First-principles data

HSE06 predicts that LaYO3 (P-3m1) (at 5 GPa) has a computed minimum vertical band gap of 5.496 eV.
BEEF-vdW gives Ge3Si2C (I-4m2) (remark: without LO-TO splitting) a highest-frequency Γ mode without LO–TO splitting of 526 cm^-1.